Computed values

* cubic Ga8BiAs7 (F-43m): G0W0@HSE06 with spin-orbit coupling signed inversion gap at the G0W0 level (negative when bands are inverted) 0.51 eV, G0W0 class margin 0.51 eV
* monoclinic germanium arsenide (C2/m): G0W0@HSE06 with spin-orbit coupling signed inversion gap at the G0W0 level (negative when bands are inverted) 1.17 eV, G0W0 class margin 1.17 eV
* PtAs (P-3m1): G0W0@HSE06 with spin-orbit coupling signed inversion gap at the G0W0 level (negative when bands are inverted) -3.62 eV, G0W0 class margin 0.15 eV
* tetragonal IrAl5 (I4/mcm): G0W0@HSE06 with spin-orbit coupling signed inversion gap at the G0W0 level (negative when bands are inverted) 1.16 eV, G0W0 class margin 1.16 eV
* Y2GeCl2 (R-3m): G0W0@HSE06 with spin-orbit coupling signed inversion gap at the G0W0 level (negative when bands are inverted) 1.33 eV, G0W0 class margin 1.33 eV
* rhombohedral arsenic telluride: G0W0@HSE06 with spin-orbit coupling signed inversion gap at the G0W0 level (negative when bands are inverted) 0.55 eV, G0W0 class margin 0.55 eV
* B3 aluminum antimonide: G0W0@HSE06 with spin-orbit coupling signed inversion gap at the G0W0 level (negative when bands are inverted) 2.39 eV, G0W0 class margin 2.39 eV
* InGa2Te3 (C2/m): G0W0@HSE06 with spin-orbit coupling signed inversion gap at the G0W0 level (negative when bands are inverted) 1.88 eV, G0W0 class margin 1.88 eV
* rhombohedral antimony telluride: G0W0@HSE06 with spin-orbit coupling signed inversion gap at the G0W0 level (negative when bands are inverted) 0.14 eV, G0W0 class margin 0.14 eV
* chalcopyrite CdSiAs2 (I-42d): G0W0@HSE06 with spin-orbit coupling signed inversion gap at the G0W0 level (negative when bands are inverted) 1.71 eV, G0W0 class margin 1.71 eV
* In8SbAs7 (F-43m): G0W0@HSE06 with spin-orbit coupling signed inversion gap at the G0W0 level (negative when bands are inverted) 0.16 eV, G0W0 class margin 0.16 eV
* cubic ordered InSb0.25As0.75 (P-43m): G0W0@HSE06 with spin-orbit coupling signed inversion gap at the G0W0 level (negative when bands are inverted) 0.07 eV, G0W0 class margin 0.07 eV
* monoclinic GaAl2Te3 (C2/m): G0W0@HSE06 with spin-orbit coupling signed inversion gap at the G0W0 level (negative when bands are inverted) 2.55 eV, G0W0 class margin 2.55 eV